According to revPBE, Al<sub>6</sub>GaScN<sub>8</sub> [F-43m] (remark: doubtful: it includes the strain energy of another functional's geometry) has a mixing energy relative to GaAl<sub>3</sub>N<sub>4</sub> and ScAl<sub>3</sub>N<sub>4</sub> in the P-43m structure of 2.653 meV per atom.